Calculated properties

Within rev-vdW-DF2, ScInS2 (space group P63/mmc) is found to have a structural energy difference relative to the R3m form of -14.25 meV/atom.

Within HSE06+D3(BJ), indium monoselenide (space group F-43m) (remark: doubtful: it includes the strain energy of another functional's geometry) is found to have a structural energy difference relative to the R3m form of 392.3 meV/atom.

Within HSE06+D3(BJ), aluminum monotelluride (space group F-43m) (remark: doubtful: it includes the strain energy of another functional's geometry) is found to have a structural energy difference relative to the R3m form of 600.5 meV/atom.

CuAu-ordered Ga0.5Al0.5N was studied in MS2, where its structural energy difference relative to the R3m form equals -2.71 meV/atom.